hydroxylated α-Al2O3(0001), with 15.3 bridging OH per nm², reaction O-H* + In(acac)3 → O-In(acac)2* + Hacac (first ligand exchange), 1.37 nm² cell by r2SCAN+rVV10 -> final-state In–O bond length (new bond) 2.06 Å
hydroxylated bixbyite In2O3(111) surface with a bridging OH density of 3.4 nm⁻², reaction OH* + MeOH → OMe* + H2O (surface group's replacement), 1.78 nm² surface cell by r2SCAN+rVV10 -> bond distance of the new In-O bond in the product state 2.27 Å